compound	space group	case	method	result
MgLa2SiO6	R-3	-	LAK	formation energy -3.48 eV/atom
SnSiGe2	Pmm2	-2.4% uniaxial strain along [100]	GFN1-xTB (tight binding)	strain energy Es 3.485 meV/atom; stress along the uniaxial loading direction (positive for tension) -1.839 GPa